Calculated properties

Task: estimate the r²SCAN with semicore states result for an O atom (bonded to 2 Ga and 1 Zn at 1.83 to 1.95 Å) in amorphous InGaZnO4 of low density (5.53 g/cm³) (defect-free, quenched sample 5) (remark: such values missed their lab check; a learned potential made the glass).
Answer: ¹⁷O NMR quadrupolar coupling parameter C_Q 4.93 MHz